amorphous In-Ga-Zn-O (In:Ga:Zn = 4:1:1), Zn atom (bonded to 5 O; to 4 O without the defect; 2.66 Å from the defect) at interstitial H (charge -1; as a hydroxyl; nearest metals Ga at 2.3 Å, In at 2.4 Å, In at 2.6 Å, Zn at 2.7 Å and In at 2.7 Å)
functional: r2SCAN
remark: not checked against measurements; a learned potential made the glass; metals trap two of the electrons, and in HSE06 such forms are almost never as stable as charge +1; without the cell's charged background, about 0.2 eV higher per unit of positive charge; with the core hole its sign may differ
initial-state Zn 1s binding-energy shift (relative to its element's mean in the defect-free film): -0.39 eV
initial-state Zn 1s binding-energy shift (relative to the same atom without the defect): -0.29 eV

amorphous InGaZnO4 (cooled at 270 K/ps), Ga atom (bonded to 4 O; 3.82 Å from the defect) at interstitial H (charge +1; as a hydroxyl; nearest metals Zn at 2.5 Å, Zn at 2.5 Å, In at 2.7 Å, Ga at 3.0 Å and Ga at 3.0 Å)
functional: LAK on r2SCAN geometries
remark: such values missed their lab check; a learned potential made the glass
quadrupole coupling C_Q of ⁷¹Ga: 8.0 MHz